Computed values

CaMgAl in Imma, wavelength: 300, thickness: 10
functional: GGA-PBEsol
C*_ab: 6
flat-surface absorptance averaged over the solar spectrum: 29 %
luminous transmittance T_lum at a film thickness of 10 nm: 34 %
hyperbolic window width ΔE: 0.00 eV